Calculated properties

* monoclinic Co(H2SeO3)2Cl2·2H2O (space group P21/c): r²SCAN+U+rVV10 shifted to the HSE06 gap refractive index at 589 nm normal to the ab plane 1.75, n_b(589 nm) 1.79, a-axis refractive index at 589 nm 1.87
* monoclinic BaNp2F8 (space group C2/m): r²SCAN shifted to the HSE06 gap principal refractive index at 589 nm (axis inclined 30° to c) 1.60, 589 nm refractive index along an indicatrix axis inclined at 18° to a 1.64, n_b(589 nm) 1.65